Relaxed structures from a DFT study of these cases:
- an O vacancy with added H near the interface of amorphous Al2O3 on amorphous SiO2
- an O vacancy near the interface of amorphous Al2O3 on amorphous SiO2

They can include metastable forms and reference structures, such as a clean host or a free molecule. Learned potentials proposed many of the starting structures, and made any amorphous part.

A periodic cell (Al52HO147Si35, charge +3), relaxed in r2SCAN:
235
Lattice="11 0 0 0 11 0 0 0 24.3453" pbc="T T T"
Al 5.2 1.01 0.133
O 4.339 8.848 0.134
Al 2.461 3.018 0.204
O 0.978 2.103 0.339
Al 6.24 3.839 0.272
Si 8.976 5.398 0.293
O 2.52 10.658 0.378
O 4.07 2.276 0.483
O 3.446 6.117 0.556
Al 0.992 0.376 0.758
Al 10.49 2.99 0.862
O 7.67 4.61 0.899
O 8.477 8.619 0.874
O 9.277 1.81 1.08
Al 10.105 7.824 1.269
O 2.119 8.205 1.51
O 9.5 6.207 1.64
O 5.261 0.232 1.717
O 2.634 3.686 1.847
Al 4.499 9.622 1.818
O 5.554 3.986 1.862
Al 2.574 6.541 2.032
Al 4.175 3.003 2.22
O 10.943 3.67 2.43
O 5.863 8.526 2.434
Al 8.553 1.365 2.55
Al 7.596 9.165 2.474
O 0.855 10.997 2.506
O 10.76 8.654 2.569
O 7.583 10.893 2.689
O 1.236 5.716 2.809
Al 7.087 4.221 2.949
Al 10.295 5.258 2.95
Al 1.5 9.296 2.853
O 7.132 2.346 3.106
O 3.31 9.854 3.113
Al 5.977 0.941 3.292
Al 1.551 3.903 3.255
O 3.707 6.778 3.464
O 8.696 4.561 3.6
Al 5.454 7.198 3.601
O 4.463 2.076 3.668
O 8.431 8.274 3.699
Al 0.432 0.984 3.917
O 9.707 1.452 3.874
O 6.204 5.561 3.888
O 1.668 2.222 4.007
Al 10.38 8.042 4.244
O 10.245 6.306 4.347
O 1.172 8.534 4.45
O 2.88 4.308 4.478
O 5.559 10.828 4.632
Al 3.863 10.358 4.717
Al 3.181 2.459 5.022
Al 3.088 5.962 5.016
O 6.055 7.834 5.188
Al 9.396 2.426 5.338
Al 9.153 5.213 5.338
O 10.745 3.537 5.362
Al 7.965 8.271 5.432
O 0.334 10.943 5.372
O 3.013 0.62 5.59
O 3.519 8.874 5.601
Al 6.277 5.858 5.698
O 7.991 10.078 5.797
O 8.25 3.633 5.947
O 9.85 8.57 5.87
O 7.937 6.471 5.965
Al 1.848 8.385 6.035
O 4.502 6.245 6.131
Al 6.495 10.872 6.221
O 1.991 6.654 6.324
Al 9.703 10.431 6.272
Al 1.609 0.191 6.577
O 9.521 1.249 6.607
O 6.485 1.498 6.702
O 3.464 3.064 6.692
Al 4.713 8.179 6.674
O 5.991 4.462 6.816
O 10.197 5.501 6.79
Al 10.932 3.948 7.047
Al 7.052 3.051 7.104
O 5.835 9.498 7.119
O 1.647 9.573 7.364
Al 4.345 4.493 7.451
O 1.232 1.49 7.667
O 1.481 4.237 7.735
Al 9.784 6.694 7.941
Al 1.831 5.915 8.082
O 10.032 10.468 8.051
Al 10.463 1.272 8.278
Al 2.459 2.794 8.279
O 10.045 3.066 8.332
O 3.959 8.621 8.347
O 3.551 5.751 8.485
O 8.741 8.019 8.497
O 0.412 6.913 8.617
O 7.287 3.27 8.9
O 8.648 5.601 8.878
Al 5.659 9.399 8.908
O 4.277 3.442 8.97
Al 2.467 9.347 8.981
Al 8.911 9.654 9.124
O 7.269 10.243 9.229
Al 8.917 3.915 9.403
Al 7.709 6.964 9.491
O 6.149 7.77 9.632
O 5.013 10.905 9.658
Al 5.803 3.54 9.879
O 1.881 2.688 9.955
O 2.429 10.812 9.953
O 10.82 0.966 10.107
O 1.729 5.423 10.207
Al 3.689 5.274 10.288
O 1.943 8.179 10.295
Al 6.635 0.486 10.437
Al 0.694 6.879 10.414
O 5.564 5.173 10.473
O 9.507 9.79 10.73
O 8.263 1.14 10.752
Al 1.557 1.171 10.813
O 9.8 4.05 10.907
Si 9.619 0.339 11.109
O 5.871 2.271 11.095
Al 4.013 10.758 11.117
O 7.735 6.696 11.208
O 3.998 6.818 11.21
O 10.263 7.198 11.25
Al 1.43 3.878 11.302
Al 5.841 6.869 11.309
O 3.259 4.081 11.704
Si 2.924 7.951 11.654
O 5.805 10.82 11.909
O 3.653 9.29 11.962
O 3.047 0.911 12.077
O 7.565 3.872 12.135
O 0.881 2.27 12.195
Si 9.014 6.998 12.226
Si 9.14 4.191 12.393
O 10.094 0.533 12.639
Si 6.41 2.862 12.573
O 0.84 4.872 12.637
O 1.883 7.28 12.678
O 5.992 7.679 12.864
O 9.198 5.643 13.08
O 8.567 8.177 13.221
Si 10.704 1.89 13.294
O 5.287 3.78 13.304
Si 3.679 3.961 13.298
O 9.66 3.087 13.415
Si 6.084 0.17 13.475
O 6.872 1.603 13.475
Si 1.597 5.917 13.57
Si 3.216 1.049 13.716
Si 7.063 8.348 13.858
O 3.072 2.636 14.02
O 3.046 5.27 14.031
O 6.866 9.953 14.141
O 4.649 0.459 14.153
O 2.146 0.173 14.543
O 0.063 1.596 14.829
O 0.667 6.405 14.779
O 7.041 7.678 15.332
Si 1.033 0.606 15.638
Si 0.001 6.488 16.228
O 0.27 10.355 16.284
O 9.796 5.428 16.469
O 10.398 7.959 16.547
O 1.726 1.417 16.841
Si 6.865 7.794 16.918
O 1.161 6.157 17.291
O 5.418 7.16 17.303
Si 10.696 9.313 17.368
O 7.057 9.377 17.382
O 8.197 1.146 17.684
O 7.843 6.742 17.672
Si 8.845 5.49 17.776
O 8.163 3.999 17.921
O 3.129 8.025 17.941
O 1.344 3.666 18.091
Si 7.944 10.545 18.133
O 9.42 9.903 18.161
Si 1.64 2.102 18.271
O 3.439 5.435 18.265
Si 4.215 6.876 18.296
Si 1.834 5.179 18.354
Si 7.997 2.526 18.581
O 0.727 8.983 18.575
Si 2.265 8.886 18.976
O 2.904 10.355 19.038
O 3.053 1.963 19.057
O 9.744 5.911 19.084
O 0.545 1.307 19.237
O 6.485 2.298 19.176
O 7.199 10.766 19.592
O 1.254 5.545 19.848
Si 3.25 0.628 19.943
O 9.011 2.557 19.894
O 4.709 7.041 19.869
Si 6.278 0.998 20.129
Si 10.737 5.81 20.339
O 4.769 0.538 20.394
O 2.422 8.158 20.432
Si 0.603 0.994 20.837
Si 3.779 7.574 21.071
O 2.167 0.691 21.191
Si 9.671 3.125 21.258
O 10.093 4.659 21.266
O 10.801 7.092 21.367
O 10.648 10.784 21.442
O 6.71 1.489 21.593
O 0.009 2.28 21.625
O 4.511 8.787 21.864
O 3.56 6.412 22.199
O 8.614 2.932 22.505
H 5.607 4.88 22.504
Si 0.111 7.861 22.714
Si 7.664 1.677 22.826
O 9.473 8.863 22.757
O 1.505 8.614 22.882
Si 9.89 10.548 22.851
O 8.482 0.299 23.062
O 6.747 8.579 23.202
Si 5.277 9.282 23.162
O 2.651 4.167 23.294
O 5.42 10.852 23.268
O 5.265 4.814 23.409
Si 3.581 5.441 23.469
O 8.352 6.522 23.592
Si 8.191 8.132 23.657
O 6.618 2.154 24.07
O 10.104 4.378 24.216
O 10.834 7.254 24.159
O 10.777 10.56 24.164
Al 2.483 8.995 24.274

A periodic cell (Al52HO147Si35, charge +3), relaxed in r2SCAN:
235
Lattice="11 0 0 0 11 0 0 0 24.3453" pbc="T T T"
Al 5.191 1.049 0.146
O 4.31 8.749 0.087
Al 2.459 3.089 0.235
Al 6.234 3.896 0.205
Si 8.975 5.393 0.288
O 1.014 2.121 0.392
H 4.096 7.061 0.408
O 3.997 2.249 0.532
O 3.584 6.221 0.51
O 2.579 10.604 0.478
Al 1.044 0.389 0.791
Al 10.491 2.99 0.87
O 7.683 4.606 0.907
O 8.47 8.628 0.872
O 9.29 1.804 1.093
Al 10.088 7.82 1.267
O 2.141 8.162 1.505
O 9.501 6.204 1.637
O 5.242 0.248 1.724
O 5.581 3.961 1.844
Al 4.414 9.676 1.774
O 2.679 3.842 1.855
Al 2.546 6.507 2.081
Al 4.182 3.033 2.222
O 10.947 3.678 2.434
O 5.809 8.539 2.392
Al 7.556 9.171 2.455
O 0.855 10.984 2.519
Al 8.548 1.361 2.554
O 10.769 8.64 2.562
O 7.566 10.896 2.682
O 1.196 5.731 2.834
Al 7.088 4.218 2.912
Al 1.494 9.281 2.861
Al 10.271 5.256 2.956
O 7.138 2.343 3.126
O 3.285 9.844 3.126
Al 5.97 0.951 3.293
Al 1.543 3.914 3.271
O 3.697 6.759 3.462
O 8.686 4.556 3.607
Al 5.447 7.218 3.587
O 4.458 2.101 3.672
O 8.405 8.281 3.674
Al 0.434 0.988 3.918
O 9.709 1.449 3.873
O 6.198 5.576 3.865
O 1.69 2.218 3.958
Al 10.369 8.044 4.238
O 10.216 6.313 4.348
O 2.851 4.318 4.508
O 1.163 8.519 4.455
O 5.543 10.84 4.634
Al 3.854 10.357 4.719
Al 3.179 2.459 5.02
Al 3.086 5.965 5.044
O 6.043 7.861 5.162
Al 9.402 2.43 5.334
Al 9.12 5.233 5.341
O 10.78 3.504 5.362
Al 7.946 8.286 5.411
O 0.332 10.946 5.373
O 3 0.623 5.587
O 3.508 8.876 5.604
Al 6.261 5.859 5.678
O 7.978 10.09 5.784
O 9.831 8.584 5.851
O 8.267 3.642 5.957
O 7.911 6.485 5.96
Al 1.839 8.383 6.044
O 4.508 6.269 6.13
Al 6.484 10.88 6.218
O 1.99 6.656 6.342
Al 9.69 10.438 6.264
Al 1.602 0.188 6.58
O 9.51 1.253 6.605
O 6.48 1.504 6.704
O 3.459 3.052 6.696
Al 4.709 8.184 6.671
O 5.982 4.454 6.791
O 10.187 5.5 6.779
Al 10.931 3.948 7.04
Al 7.055 3.054 7.1
O 5.831 9.501 7.118
O 1.639 9.572 7.369
Al 4.351 4.463 7.463
O 1.226 1.485 7.671
O 1.478 4.234 7.737
Al 9.787 6.682 7.949
O 10.024 10.468 8.044
Al 1.837 5.904 8.102
Al 10.456 1.272 8.276
Al 2.449 2.786 8.279
O 10.045 3.067 8.33
O 3.957 8.619 8.346
O 3.563 5.732 8.484
O 8.746 8.013 8.496
O 0.413 6.903 8.622
O 7.285 3.272 8.897
O 8.646 5.595 8.875
Al 5.658 9.394 8.907
O 4.286 3.42 8.973
Al 2.466 9.345 8.984
Al 8.912 9.649 9.121
O 7.268 10.233 9.232
Al 8.915 3.911 9.402
Al 7.707 6.96 9.486
O 6.146 7.763 9.626
O 5.013 10.899 9.661
Al 5.806 3.531 9.886
O 1.881 2.685 9.957
O 2.429 10.809 9.954
O 10.819 0.965 10.104
O 1.736 5.422 10.2
Al 3.694 5.269 10.294
O 1.945 8.175 10.295
Al 6.635 0.478 10.441
Al 0.697 6.875 10.42
O 5.564 5.166 10.476
O 8.263 1.136 10.746
O 9.512 9.789 10.726
Al 1.555 1.168 10.815
O 9.793 4.047 10.908
Si 9.619 0.337 11.106
O 5.873 2.265 11.102
Al 4.013 10.755 11.12
O 7.735 6.691 11.202
O 3.999 6.816 11.21
O 10.261 7.195 11.244
Al 1.431 3.873 11.302
Al 5.843 6.865 11.307
O 3.258 4.078 11.707
Si 2.925 7.948 11.656
O 5.804 10.815 11.912
O 3.651 9.287 11.965
O 3.046 0.908 12.078
O 7.561 3.869 12.143
O 0.88 2.268 12.195
Si 9.013 6.997 12.22
Si 9.137 4.19 12.395
O 10.091 0.533 12.636
Si 6.408 2.857 12.581
O 0.835 4.874 12.627
O 1.879 7.275 12.675
O 5.993 7.678 12.859
O 9.195 5.644 13.078
O 8.568 8.183 13.206
Si 10.703 1.887 13.295
O 5.283 3.774 13.309
Si 3.675 3.957 13.302
O 9.662 3.088 13.417
Si 6.082 0.164 13.479
O 6.871 1.598 13.481
Si 1.588 5.913 13.571
Si 3.213 1.044 13.719
Si 7.067 8.344 13.853
O 3.067 2.631 14.021
O 3.037 5.265 14.032
O 6.863 9.946 14.144
O 4.646 0.456 14.154
O 2.142 0.166 14.542
O 0.062 1.59 14.829
O 0.653 6.396 14.776
O 7.063 7.661 15.318
Si 1.03 0.598 15.639
Si 10.985 6.481 16.227
O 0.265 10.347 16.281
O 9.778 5.423 16.469
O 10.388 7.953 16.545
O 1.724 1.407 16.842
Si 6.86 7.78 16.902
O 1.145 6.15 17.289
O 5.401 7.155 17.253
Si 10.691 9.306 17.367
O 7.056 9.363 17.359
O 8.185 1.136 17.69
O 7.822 6.725 17.674
Si 8.83 5.478 17.781
O 8.157 3.983 17.929
O 3.121 8.028 17.916
O 1.344 3.659 18.086
Si 7.934 10.53 18.124
O 3.427 5.438 18.248
O 9.413 9.896 18.158
Si 1.64 2.097 18.271
Si 4.208 6.875 18.262
Si 1.824 5.176 18.351
Si 7.995 2.512 18.597
O 0.726 8.981 18.573
Si 2.268 8.88 18.967
O 2.906 10.35 19.041
O 3.052 1.956 19.058
O 9.734 5.906 19.083
O 0.545 1.304 19.238
O 6.495 2.281 19.216
O 7.177 10.73 19.575
O 1.242 5.537 19.846
O 4.725 7.045 19.823
Si 3.25 0.624 19.947
O 9.024 2.542 19.897
Si 6.283 0.967 20.145
Si 10.725 5.802 20.339
O 4.764 0.538 20.412
O 2.437 8.141 20.416
Si 0.601 1 20.838
Si 3.81 7.567 21.037
O 2.163 0.687 21.195
Si 9.667 3.119 21.265
O 10.082 4.656 21.27
O 10.787 7.086 21.368
O 10.637 10.799 21.448
O 6.749 1.373 21.621
O 0.02 2.289 21.629
O 4.544 8.803 21.805
O 3.581 6.455 22.205
O 8.618 2.911 22.512
Si 0.097 7.863 22.708
O 9.49 8.875 22.777
Si 7.671 1.663 22.855
O 1.483 8.645 22.85
Si 9.917 10.564 22.875
O 8.511 0.299 23.14
Si 5.269 9.276 23.128
O 6.749 8.604 23.204
Si 3.788 5.343 23.336
O 5.333 10.837 23.32
O 2.615 4.274 23.366
O 5.277 4.766 23.424
O 8.376 6.537 23.597
Si 8.191 8.142 23.654
O 6.61 2.15 24.079
O 10.114 4.376 24.219
O 10.866 7.271 24.171
O 10.857 10.579 24.155
Al 2.431 8.982 24.255

A periodic cell (Al52HO147Si35, charge +3), relaxed in r2SCAN:
235
Lattice="11 0 0 0 11 0 0 0 24.3453" pbc="T T T"
Al 2.573 8.465 0.001
Al 5.296 1.175 0.088
Al 2.446 3.098 0.205
Al 6.184 4.044 0.22
Si 8.986 5.399 0.316
O 3.093 6.542 0.29
O 4.445 8.884 0.341
O 1.028 2.076 0.386
O 2.503 10.425 0.449
O 3.979 2.238 0.489
Al 0.999 0.322 0.729
Al 10.499 2.953 0.876
O 7.666 4.662 0.944
O 8.585 8.621 0.883
O 9.285 1.775 1.098
Al 10.186 7.8 1.286
H 5.604 8.187 1.48
Al 3.862 10.227 1.537
O 5.198 0.366 1.694
O 9.558 6.196 1.658
O 2.016 8.183 1.677
O 2.697 3.833 1.842
O 5.597 3.902 1.875
Al 2.522 6.506 2.048
Al 4.181 2.991 2.21
O 6.135 8.124 2.304
O 10.971 3.642 2.436
O 0.805 -0.001 2.483
Al 8.542 1.297 2.546
Al 7.724 9.101 2.457
O 10.687 8.675 2.634
O 7.545 10.823 2.636
Al 7.109 4.142 2.934
O 1.214 5.699 2.877
Al 1.397 9.305 2.936
Al 10.298 5.22 2.977
O 7.148 2.277 3.144
O 3.202 9.978 3.133
Al 5.953 0.922 3.294
Al 1.572 3.892 3.262
O 3.735 6.689 3.42
O 8.709 4.508 3.609
Al 5.486 7.045 3.613
O 4.446 2.071 3.678
O 8.454 8.242 3.755
Al 0.414 0.997 3.905
O 9.681 1.412 3.879
O 6.211 5.433 3.946
O 1.697 2.194 3.958
Al 10.331 8.005 4.298
O 10.218 6.27 4.374
O 2.868 4.278 4.521
O 1.123 8.502 4.506
O 5.547 10.807 4.629
Al 3.852 10.351 4.724
Al 3.178 2.434 5.032
Al 3.096 5.934 5.026
O 6.057 7.841 5.11
Al 9.374 2.387 5.345
Al 9.119 5.188 5.349
O 10.761 3.448 5.378
O 0.321 10.934 5.358
Al 7.921 8.251 5.458
O 3.005 0.605 5.612
O 3.513 8.846 5.571
Al 6.274 5.76 5.734
O 7.99 10.069 5.77
O 9.818 8.521 5.939
O 8.234 3.605 5.957
O 7.899 6.442 5.999
O 4.531 6.252 6.108
Al 1.854 8.351 6.061
Al 6.493 10.843 6.214
O 2.011 6.622 6.336
Al 9.69 10.403 6.285
Al 1.589 0.17 6.573
O 9.489 1.216 6.623
Al 4.721 8.149 6.637
O 6.465 1.458 6.723
O 3.449 3.01 6.716
O 5.965 4.396 6.849
O 10.181 5.455 6.786
Al 10.925 3.907 7.05
Al 7.052 3.001 7.127
O 5.87 9.437 7.101
O 1.645 9.557 7.363
Al 4.331 4.406 7.494
O 1.208 1.458 7.674
O 1.472 4.203 7.739
Al 9.78 6.68 7.917
Al 1.832 5.875 8.101
O 10.031 10.44 8.062
Al 10.445 1.243 8.293
Al 2.428 2.748 8.288
O 10.035 3.035 8.339
O 3.962 8.606 8.313
O 3.561 5.705 8.476
O 8.738 7.995 8.506
O 0.408 6.885 8.603
O 7.288 3.237 8.915
O 8.643 5.576 8.865
Al 5.663 9.364 8.896
O 4.27 3.39 9.004
Al 2.48 9.338 8.971
Al 8.911 9.624 9.137
O 7.269 10.217 9.224
Al 8.916 3.898 9.407
Al 7.706 6.933 9.486
O 6.146 7.742 9.627
O 5.013 10.869 9.651
Al 5.805 3.513 9.895
O 2.431 10.8 9.948
O 1.861 2.663 9.963
O 10.814 0.938 10.12
O 1.73 5.407 10.189
Al 3.692 5.248 10.289
O 1.951 8.16 10.266
Al 6.633 0.456 10.435
Al 0.695 6.866 10.403
O 5.564 5.15 10.472
O 9.501 9.767 10.745
Al 1.549 1.147 10.826
O 8.257 1.113 10.755
O 9.803 4.034 10.907
Si 9.612 0.315 11.123
O 5.865 2.247 11.108
Al 4.013 10.742 11.115
O 7.733 6.67 11.202
O 4 6.799 11.2
O 10.258 7.176 11.23
Al 1.418 3.858 11.301
Al 5.843 6.85 11.308
Si 2.924 7.933 11.632
O 3.25 4.067 11.701
O 5.798 10.806 11.908
O 3.65 9.27 11.95
O 3.042 0.891 12.079
O 7.563 3.855 12.126
O 0.875 2.251 12.204
Si 9.015 6.983 12.214
Si 9.138 4.178 12.392
Si 6.407 2.851 12.579
O 0.828 4.857 12.627
O 1.865 7.259 12.633
O 10.085 0.517 12.652
O 5.997 7.669 12.857
O 9.195 5.631 13.075
O 8.573 8.172 13.196
Si 10.697 1.876 13.302
O 5.285 3.781 13.298
Si 3.676 3.958 13.295
O 9.651 3.073 13.415
Si 6.083 0.16 13.473
O 6.868 1.595 13.482
Si 1.582 5.911 13.554
Si 3.217 1.042 13.718
Si 7.074 8.342 13.845
O 3.077 2.631 14.014
O 3.033 5.269 14.017
O 6.874 9.945 14.128
O 4.648 0.447 14.151
O 2.147 0.182 14.555
O 0.647 6.429 14.742
O 0.057 1.595 14.838
O 7.076 7.679 15.319
Si 1.05 0.638 15.658
Si 0.019 6.518 16.211
O 0.31 10.39 16.328
O 9.816 5.46 16.466
O 10.425 7.99 16.542
O 1.749 1.496 16.824
Si 6.892 7.826 16.903
O 1.215 6.183 17.23
O 5.434 7.223 17.276
O 7.089 9.412 17.347
Si 10.718 9.333 17.385
O 8.218 1.172 17.668
O 7.858 6.772 17.667
Si 8.858 5.517 17.769
O 8.173 4.026 17.901
O 3.135 8.076 17.922
O 1.383 3.731 18.107
Si 7.967 10.573 18.119
O 9.438 9.926 18.168
Si 1.671 2.165 18.265
Si 1.883 5.249 18.335
O 3.487 5.508 18.274
Si 4.247 6.958 18.293
Si 8.017 2.554 18.566
O 0.737 8.992 18.598
O 2.892 10.44 18.94
Si 2.29 8.953 18.959
O 3.081 2.023 19.057
O 9.758 5.934 19.077
O 0.567 1.359 19.212
O 6.512 2.315 19.172
O 7.22 10.785 19.576
O 1.292 5.664 19.806
O 4.756 7.192 19.847
Si 3.265 0.663 19.905
O 9.052 2.593 19.86
Si 6.291 1.011 20.114
Si 10.775 5.858 20.313
O 4.783 0.527 20.358
O 2.486 8.306 20.44
Si 0.616 1.003 20.802
Si 3.799 7.616 21.073
O 2.179 0.691 21.154
Si 9.717 3.158 21.222
O 10.201 4.672 21.238
O 10.804 7.133 21.351
O 10.651 10.784 21.381
O 6.702 1.479 21.593
O 0.019 2.268 21.623
O 3.469 6.378 22.049
O 4.506 8.725 22.048
O 8.633 3.004 22.443
Si 0.15 7.868 22.705
O 9.485 8.887 22.746
Si 7.685 1.765 22.783
Si 9.891 10.579 22.794
O 1.567 8.561 22.916
O 8.515 0.384 23.035
O 6.79 8.663 23.324
Si 5.3 9.316 23.279
O 5.356 10.894 23.333
O 2.561 4.283 23.35
Si 3.593 5.508 23.395
O 8.386 6.538 23.615
O 5.114 5.01 23.657
Si 8.245 8.147 23.674
O 6.637 2.299 24.016
O 10.81 10.583 24.084
O 10.091 4.346 24.247
O 10.862 7.255 24.15

A periodic cell (Al52HO147Si35, charge +3), relaxed in r2SCAN:
235
Lattice="11 0 0 0 11 0 0 0 24.3453" pbc="T T T"
Al 5.24 1.043 0.143
O 4.465 8.707 0.133
Al 2.535 3.107 0.211
Al 6.193 3.979 0.162
Si 9.07 5.365 0.154
O 3.051 6.451 0.294
O 1.13 2.051 0.439
O 4.06 2.269 0.542
O 7.805 4.45 0.559
O 2.715 10.337 0.559
Al 1.235 0.26 0.756
H 8.477 2.712 0.784
Al 10.679 3.025 0.838
O 8.451 8.579 0.879
O 9.146 2.078 1.129
Al 10.054 7.773 1.311
O 9.482 6.119 1.592
O 5.221 0.272 1.741
O 2.116 8.156 1.688
Al 4.225 9.764 1.693
O 2.74 3.887 1.848
O 5.712 3.941 1.88
Al 2.518 6.461 2.038
Al 4.242 3.067 2.219
O 10.979 3.629 2.437
Al 7.497 9.128 2.447
O 5.776 8.555 2.464
O 0.862 10.974 2.488
Al 8.514 1.33 2.65
O 10.715 8.639 2.593
O 7.584 10.871 2.624
Al 10.269 5.22 2.943
O 1.174 5.692 2.867
Al 1.467 9.271 2.92
Al 7.011 4.141 3.154
O 3.247 9.904 3.184
Al 5.911 0.919 3.312
O 7.132 2.281 3.258
Al 1.579 3.912 3.275
O 3.686 6.696 3.461
O 8.675 4.499 3.586
Al 5.408 7.223 3.599
O 4.476 2.139 3.683
O 8.362 8.274 3.694
O 9.757 1.457 3.84
Al 0.483 0.971 3.902
O 1.719 2.209 3.95
O 6.161 5.543 3.955
O 10.157 6.299 4.32
Al 10.329 8.033 4.254
O 2.853 4.303 4.532
O 1.113 8.509 4.501
O 5.536 10.84 4.668
Al 3.848 10.347 4.758
Al 3.189 2.466 5.04
Al 3.067 5.96 5.048
O 6.013 7.829 5.213
Al 9.415 2.433 5.327
Al 9.104 5.235 5.347
O 10.782 3.511 5.357
Al 7.918 8.291 5.428
O 0.339 10.948 5.366
O 3.01 0.632 5.62
O 3.486 8.86 5.628
Al 6.236 5.899 5.739
O 7.965 10.103 5.789
O 8.247 3.633 5.933
O 9.8 8.573 5.873
O 7.907 6.488 5.985
Al 1.816 8.374 6.071
O 4.469 6.248 6.173
Al 6.477 10.891 6.248
Al 9.683 10.434 6.269
O 1.967 6.646 6.354
Al 1.599 0.194 6.591
O 9.512 1.251 6.586
O 6.473 1.515 6.734
O 3.467 3.064 6.713
Al 4.684 8.184 6.706
O 5.989 4.477 6.837
O 10.18 5.502 6.773
Al 10.933 3.956 7.039
Al 7.051 3.066 7.117
O 5.815 9.508 7.131
O 1.623 9.579 7.385
Al 4.339 4.499 7.472
O 1.218 1.497 7.673
O 1.474 4.239 7.743
Al 9.77 6.699 7.931
O 10.011 10.481 8.047
Al 1.822 5.91 8.12
Al 10.452 1.282 8.278
Al 2.453 2.797 8.289
O 10.028 3.074 8.318
O 3.942 8.635 8.369
O 3.546 5.755 8.506
O 8.733 8.027 8.499
O 0.393 6.915 8.618
O 7.284 3.282 8.911
O 8.638 5.607 8.869
Al 5.648 9.41 8.921
O 4.272 3.448 8.987
Al 2.449 9.36 9
Al 8.899 9.661 9.129
O 7.258 10.25 9.237
Al 8.912 3.926 9.405
Al 7.7 6.969 9.487
O 6.138 7.773 9.623
O 5.003 10.918 9.665
Al 5.799 3.55 9.89
O 1.871 2.699 9.961
O 2.417 10.828 9.961
O 10.809 0.981 10.106
O 1.714 5.435 10.201
Al 3.683 5.28 10.302
O 1.926 8.188 10.301
Al 6.624 0.499 10.446
Al 0.678 6.889 10.416
O 5.555 5.183 10.482
O 9.506 9.804 10.729
Al 1.546 1.185 10.822
O 8.254 1.151 10.751
O 9.792 4.064 10.907
Si 9.61 0.352 11.11
O 5.862 2.281 11.104
Al 4.004 10.773 11.127
O 7.723 6.7 11.202
O 3.985 6.83 11.214
O 10.245 7.21 11.239
Al 1.416 3.89 11.306
Al 5.83 6.88 11.306
O 3.244 4.097 11.711
Si 2.91 7.962 11.661
O 5.794 10.834 11.916
O 3.638 9.302 11.962
O 3.038 0.928 12.083
O 7.554 3.885 12.135
O 0.869 2.285 12.198
Si 9 7.013 12.219
Si 9.129 4.208 12.394
O 10.084 0.549 12.639
Si 6.399 2.877 12.582
O 0.824 4.891 12.632
O 1.867 7.293 12.683
O 5.983 7.707 12.848
O 9.184 5.661 13.078
O 8.559 8.208 13.192
Si 10.692 1.905 13.298
O 5.276 3.799 13.307
Si 3.667 3.979 13.306
O 9.648 3.103 13.415
Si 6.075 0.184 13.483
O 6.863 1.619 13.482
Si 1.575 5.931 13.577
Si 3.208 1.066 13.723
Si 7.06 8.365 13.843
O 3.063 2.653 14.025
O 3.026 5.286 14.035
O 6.857 9.966 14.144
O 4.64 0.476 14.159
O 2.134 0.194 14.545
O 0.052 1.617 14.831
O 0.634 6.413 14.776
O 7.065 7.664 15.297
Si 1.028 0.635 15.644
Si 10.971 6.518 16.229
O 0.27 10.383 16.287
O 9.767 5.462 16.485
O 10.375 7.994 16.526
O 1.722 1.464 16.832
Si 6.849 7.809 16.878
O 5.381 7.202 17.215
O 1.135 6.203 17.288
O 7.054 9.4 17.298
Si 10.683 9.338 17.361
O 8.178 1.174 17.657
O 7.801 6.764 17.674
Si 8.818 5.526 17.796
O 8.149 4.027 17.938
O 3.104 8.085 17.888
O 1.336 3.714 18.078
O 9.401 9.932 18.137
Si 7.923 10.562 18.076
O 3.418 5.497 18.241
Si 4.197 6.938 18.242
Si 1.637 2.153 18.262
Si 1.818 5.231 18.35
Si 7.986 2.544 18.576
O 0.707 9.007 18.571
Si 2.257 8.936 18.947
O 2.867 10.421 18.982
O 3.047 2.015 19.051
O 9.717 5.97 19.099
O 0.539 1.357 19.224
O 6.484 2.303 19.186
O 7.148 10.742 19.514
O 1.229 5.589 19.841
O 4.725 7.135 19.786
Si 3.233 0.666 19.919
O 9.017 2.559 19.877
Si 6.261 0.973 20.089
Si 10.72 5.851 20.349
O 4.747 0.553 20.378
O 2.444 8.233 20.404
Si 0.6 1.035 20.82
Si 3.801 7.603 21.021
O 2.159 0.722 21.175
Si 9.665 3.144 21.237
O 10.067 4.683 21.254
O 10.801 7.104 21.416
O 10.641 10.828 21.426
O 6.754 1.351 21.564
O 0.013 2.317 21.621
O 4.556 8.781 21.85
O 3.506 6.414 22.073
O 8.61 2.926 22.48
Si 7.656 1.672 22.789
Si 0.152 7.865 22.762
O 9.56 8.92 22.82
O 1.559 8.583 22.941
Si 9.954 10.606 22.87
O 6.83 8.637 23.124
O 8.552 0.362 23.164
Si 5.313 9.252 23.162
O 2.585 4.232 23.299
O 5.395 10.829 23.329
Si 3.592 5.489 23.386
O 8.47 6.551 23.513
O 5.101 4.954 23.647
Si 8.236 8.148 23.63
O 6.613 2.179 24.032
O 10.903 10.709 24.138
O 10.281 4.37 24.17
O 10.873 7.273 24.221
Al 2.619 8.485 24.34
